Computed values

[DFT (PBEsol)] PdPtGe (P4/nmm): density of states within about 0.2 eV of the Fermi level = 0.154 states/eV per atom, Drude plasma energy (mean over directions) = 3.149 eV, Drude plasma energy (in the basal plane) = 3.397 eV, Drude plasma energy (along c) = 2.584 eV, resistivity times mean free path, ρλ (mean over directions) = 31.21 10⁻¹⁶ Ω m², resistivity times mean free path, ρλ (in the basal plane) = 25.36 10⁻¹⁶ Ω m²
[DFT (PBEsol)] HfNiCuIn (F-43m), (001) plane strained biaxially by -3%, remaining dimensions unchanged: density of states within about 0.2 eV of the Fermi level = 0.392 states/eV per atom, mean Fermi velocity = 4.391 10⁵ m/s, energy relative to the unstrained cell = 29.77 meV/atom, mean in-plane stress, positive in tension = -11.31 GPa
[BLYP] LaAlGe (P6/mmm): density of states within about 0.2 eV of the Fermi level = 0.350 states/eV per atom
[DFT (LDA)] BeMn3Se4 (R3m), in the BeZn3Se4 lattice: density of states within about 0.2 eV of the Fermi level = 0.648 states/eV per atom, spin polarisation near the Fermi level = -30.37 %, largest spin moment on one atom = 3.950 μB
[DFT (LDA)] Ir2NiAu2 (R-3m), in the Ir2Cu2Ni lattice: density of states within about 0.2 eV of the Fermi level = 0.814 states/eV per atom
[DFT (r2SCAN)] WPd2In (P4/mmm): density of states within about 0.2 eV of the Fermi level = 0.599 states/eV per atom, Drude plasma energy (mean over directions) = 5.839 eV, Drude plasma energy (in the basal plane) = 5.853 eV, Drude plasma energy (along c) = 5.811 eV, resistivity times mean free path, ρλ (mean over directions) = 9.898 10⁻¹⁶ Ω m², resistivity times mean free path, ρλ (in the basal plane) = 9.620 10⁻¹⁶ Ω m²
[DFT (PBEsol)] Ag8CuNi (Cmmm), (001) biaxial strain, ε = -3%: density of states within about 0.2 eV of the Fermi level = 0.345 states/eV per atom, mean in-plane stress, positive in tension = -5.045 GPa
[MGGAC] ordered ZrS1.5Te0.5 (P3m1): density of states within about 0.2 eV of the Fermi level = 0.170 states/eV per atom
[WC] Sc3C2 (P-3m1), 15 GPa: density of states within about 0.2 eV of the Fermi level = 0.347 states/eV per atom
[hybrid DFT (HSE06)] GdYIr3Ga (R3m), 8 GPa: density of states within about 0.2 eV of the Fermi level = 0.341 states/eV per atom, spin polarisation near the Fermi level = 7.53 %, largest spin moment on one atom = 7.092 μB
[hybrid DFT (HSE06)] full-Heusler ScNi2In: density of states within about 0.2 eV of the Fermi level = 0.443 states/eV per atom, mean Fermi velocity = 6.906 10⁵ m/s
[WC] MgTi5 (P-6m2): density of states within about 0.2 eV of the Fermi level = 1.013 states/eV per atom
[DFT (LDA)] ZrTa2W (P4/mmm): density of states within about 0.2 eV of the Fermi level = 1.285 states/eV per atom, mean Fermi velocity = 4.071 10⁵ m/s
[rev-vdW-DF2] NbVMo (P3m1): density of states within about 0.2 eV of the Fermi level = 1.084 states/eV per atom, mean Fermi velocity = 4.032 10⁵ m/s
[r2SCAN+rVV10] TiRu2NiAl2 (Cmmm): density of states within about 0.2 eV of the Fermi level = 0.208 states/eV per atom
[OFR2] Si5C (I-4m2): density of states within about 0.2 eV of the Fermi level = 0.041 states/eV per atom
[DFT (PBEsol)] NiAu2Zn (P4mm): density of states within about 0.2 eV of the Fermi level = 0.425 states/eV per atom, mean Fermi velocity = 6.896 10⁵ m/s, shear modulus (Hill average) = 24.87 GPa, Young's modulus (Hill average) = 71.10 GPa, elastic constant C11 = 190.0 GPa, elastic constant C12 = 158.5 GPa
[HSE12] HfCo2Ga (Fm-3m), -3% uniaxial strain along [111]: density of states within about 0.2 eV of the Fermi level = 0.323 states/eV per atom, spin polarisation near the Fermi level = -40.19 %, largest spin moment on one atom = 1.820 μB
[hybrid DFT (HSE06)] Ti2TaPd3Ge3 (Amm2): density of states within about 0.2 eV of the Fermi level = 0.328 states/eV per atom
[r2SCAN+D3(BJ)-ATM] rutile-type IrO2: density of states within about 0.2 eV of the Fermi level = 0.476 states/eV per atom
[DFT (LDA)] ZrHf2W (P4/mmm), in the ZrTi2W lattice: density of states within about 0.2 eV of the Fermi level = 1.317 states/eV per atom, mean Fermi velocity = 4.358 10⁵ m/s
[BLYP] Ti6InSb2 (P-62m): density of states within about 0.2 eV of the Fermi level = 0.603 states/eV per atom
[SCAN+rVV10] TaRuIrAl (Pmmm): density of states within about 0.2 eV of the Fermi level = 0.427 states/eV per atom, mean Fermi velocity = 5.319 10⁵ m/s
[DFT (r2SCAN)] BaCaMg (P4/nmm): density of states within about 0.2 eV of the Fermi level = 1.070 states/eV per atom, Drude plasma energy (mean over directions) = 3.069 eV, Drude plasma energy (in the basal plane) = 3.228 eV, Drude plasma energy (along c) = 2.723 eV, resistivity times mean free path, ρλ (mean over directions) = 22.66 10⁻¹⁶ Ω m², resistivity times mean free path, ρλ (in the basal plane) = 20.09 10⁻¹⁶ Ω m²